The (110) surface of CuZn2AlS4 (I-4) was studied in DFT (r2SCAN) (remark: may be polar), where its surface energy γ equals 0.71 J/m2.